Computed values

We ran DFT (PBE) on Ge_Sn (q = 0) (site 1 of 2) in SnGeSiN4 [Pm, No. 6] (28-atom host supercell, chemical potentials taken from the elemental phases) (remark: doubtful: it includes the strain energy of another functional's geometry) and found that its formation energy is -1.46 eV.